Computed values

| Compound | Symmetry | Theory | Result |
|---|---|---|---|
| MgZn7S6Se2 | P3m1, No. 156 | PET-OMAD-S (machine-learned potential) | G_Hill 28.99 GPa; Hill-averaged Young's modulus 76.37 GPa; stiffness matrix element C11 112.0 GPa; stiffness matrix element C12 53.86 GPa; stiffness matrix element C13 41.70 GPa; stiffness matrix element C33 129.0 GPa |
| Cu2HgGeS2Se2 | C2 | PET-OMat-S+D3(BJ) (machine-learned potential) | ΔHf -0.3 eV/atom |